Calculated properties

Formula, Case, Method, Remark, Result
alpha-phase Al2O3 with a clean exposed (0001) plane, "ordered monolayer of the phosphonic acid C11H25O4P (R-PO(OH)2 → RPO3H* + H*, R = 11-hydroxyundecyl, H* on a surface anion)", r2SCAN+rVV10 on rev-vdW-DF2 geometries, "this kind of calculation missed its lab check; at one density or more, protons moved, so the layer isn't quite the equation's product; at one density or more, includes a rearrangement of the surface", "packing density with the lowest energy per molecule among 2.56, 3.41 and 5.11 2.56 molecules/nm²"
clean copper (100) surface, "ordered monolayer of the phosphonic acid C6H7O3P (R-PO(OH)2 → RPO3H* + ½ H2, R = phenyl)", r2SCAN+rVV10 on rev-vdW-DF2 geometries, "this kind of calculation missed its lab check; at one density or more, a proton has passed between the heads, so the equation gives their average form", "packing density with the lowest energy per molecule among 3.94, 4.51 and 5.26 3.94 molecules/nm²"
bare monoclinic HfO2(-111), "ordered monolayer of the sulfonic acid C8H18O3S (R-SO3H → RSO3* + H*, R = octyl, H* on a surface anion)", optB88-vdW on rev-vdW-DF2 geometries, this kind of calculation missed its lab check, coverage Γ with the lowest energy per adsorbed molecule (2.29 or 4.58) 2.29 molecules/nm²